First-principles data

Within DFT-r2SCAN, a Zn atom (with a share of the trapped electrons; neighbours O at 1.99, 2.04 and 2.06 Å; nearest metal Ga at 2.57 Å; 1.63 Å from the defect) at an O vacancy (charge 0; the missing O was bonded to 1 Ga and 2 Zn; nearest metals Ga at 1.5 Å, Zn at 1.6 Å, Zn at 2.0 Å, Ga at 3.1 Å and Zn at 3.6 Å) in gallium zinc oxide (amorphous, 1 Ga per 2 Zn) (remark: such values missed their lab check; a learned potential made the glass; the sign means little, as η is near 1) is found to have a quadrupole coupling C_Q of ⁶⁷Zn of -8.5 MHz and a field-gradient asymmetry η of 0.95.

Within DFT-r2SCAN, a Zn atom (neighbours O at 1.97, 2.02, 2.03 and 2.21 Å; H at 1.75 Å; nearest metal Zn at 2.85 Å; 1.75 Å from the defect) at interstitial H (charge -1; as H on metal; nearest metals Zn at 1.8 Å, In at 1.8 Å, In at 2.6 Å, In at 3.2 Å and Ga at 3.3 Å) in amorphous InGaZnO4 (remark: such values missed their lab check; a learned potential made the glass; usually not the lowest form at this charge; includes a lasting rearrangement of the glass; the sign means little, as η is near 1) is found to have a quadrupole coupling C_Q of ⁶⁷Zn of 14.3 MHz and a field-gradient asymmetry η of 0.95.

Within LAK on r²SCAN geometries, a Zn atom (bonded to 4 O; 3.70 Å from the defect) at interstitial H (charge -1; as a hydroxyl; nearest metals Zn at 2.2 Å, Zn at 2.4 Å, In at 2.6 Å, In at 2.6 Å and In at 2.7 Å) in indium zinc oxide (amorphous, 1 In per 1 Zn) (remark: such values missed their lab check; a learned potential made the glass; metals trap two of the electrons, and in HSE06 such forms are almost never as stable as charge +1; includes a lasting rearrangement of the glass) is found to have a quadrupole coupling C_Q of ⁶⁷Zn of 12.0 MHz.

Within LAK on r²SCAN geometries, a Zn atom (bonded to 4 O; 2.56 Å from the defect) at interstitial H (charge -1; as a hydroxyl; nearest metals In at 2.4 Å, Zn at 2.5 Å, Zn at 2.6 Å, Zn at 2.8 Å and Zn at 2.9 Å) in indium zinc oxide (amorphous, 1 In per 3 Zn) (remark: such values missed their lab check; a learned potential made the glass; it may ionize in a larger cell; metals trap two of the electrons, and in HSE06 such forms are almost never as stable as charge +1; includes a lasting rearrangement of the glass) is found to have a quadrupole coupling C_Q of ⁶⁷Zn of 22.2 MHz.

Within LAK on r²SCAN geometries, a Zn atom (bonded to 4 O at 1.88 to 2.05 Å) in indium zinc oxide (amorphous, 2 In per 1 Zn) (quenched, defect-free, sample ID 1) (remark: such values missed their lab check; a learned potential made the glass; the sign means little, as η is near 1) is found to have a quadrupole coupling C_Q of ⁶⁷Zn of 21.0 MHz.

Within DFT-r2SCAN, a Zn atom (bonded to 5 O at 1.94 to 2.39 Å) in amorphous phase of In-Ga-Zn-O with 3:1:2 cation stoichiometry (quenched, defect-free, sample ID 1) (remark: such values missed their lab check; a learned potential made the glass) is found to have a quadrupole coupling C_Q of ⁶⁷Zn of -14.4 MHz and a field-gradient asymmetry η of 0.84.

Within HSE06 on r²SCAN geometries, a Zn atom (bonded to 5 O at 1.99 to 2.15 Å) in amorphous phase of In-Ga-Zn-O with 3:2:1 cation stoichiometry (quenched, defect-free, sample ID 1) (remark: such values missed their lab check; a learned potential made the glass) is found to have a quadrupole coupling C_Q of ⁶⁷Zn of 17.8 MHz.

A Zn atom (bonded to 4 O; 3.17 Å from the defect) at an O vacancy (charge +2; the missing O was bonded to 1 Ga and 3 Zn; nearest metals Zn at 2.1 Å, Zn at 2.4 Å, Ga at 2.5 Å, Ga at 2.9 Å and Zn at 3.2 Å) in amorphous In-Ga-Zn oxide (In:Ga:Zn = 1:3:6) was studied in DFT-r2SCAN (remark: such values missed their lab check; a learned potential made the glass; the structure isn't a minimum in HSE06; includes a lasting rearrangement of the glass), where its quadrupole coupling C_Q of ⁶⁷Zn equals -30.5 MHz and its field-gradient asymmetry η equals 0.06.

Within LAK on r²SCAN geometries, a Zn atom (bonded to 4 O at 1.88 to 2.02 Å) in amorphous phase of In-Ga-Zn-O with 2:1:1 cation stoichiometry (quenched, defect-free, sample ID 3) (remark: such values missed their lab check; a learned potential made the glass) is found to have a quadrupole coupling C_Q of ⁶⁷Zn of 21.7 MHz.

Within r²SCAN with semicore states, a Zn atom (bonded to 4 O at 1.90 to 2.05 Å) in indium zinc oxide (amorphous, 1 In per 2 Zn) (quenched, defect-free, sample ID 2) (remark: such values missed their lab check; a learned potential made the glass) is found to have a quadrupole coupling C_Q of ⁶⁷Zn of -22.4 MHz.

Within HSE06 on r²SCAN geometries, a Zn atom (neighbours O at 1.88, 1.96 and 1.97 Å; H at 1.68 Å; nearest metal Zn at 2.88 Å; 1.68 Å from the defect) at an O vacancy holding two H (charge 0; as two H on metals; the missing O was bonded to 3 In; nearest metals In at 2.0 Å, In at 2.2 Å, In at 2.5 Å, Zn at 2.6 Å and In at 3.6 Å) in amorphous phase of In-Ga-Zn-O with 3:1:1 cation stoichiometry (remark: such values missed their lab check; a learned potential made the glass) is found to have a quadrupole coupling C_Q of ⁶⁷Zn of 16.1 MHz and a field-gradient asymmetry η of 0.60.

A Zn atom (bonded to 5 O; 3.52 Å from the defect) at interstitial H (charge -1; as H on metal; nearest metals Ga at 1.5 Å, Ga at 2.3 Å, Zn at 2.5 Å, Zn at 3.0 Å and Ga at 3.1 Å) in amorphous phase of In-Ga-Zn-O with 1:1:4 cation stoichiometry was studied in HSE06 on r²SCAN geometries (remark: such values missed their lab check; a learned potential made the glass; usually not the lowest form at this charge), where its quadrupole coupling C_Q of ⁶⁷Zn equals 27.1 MHz.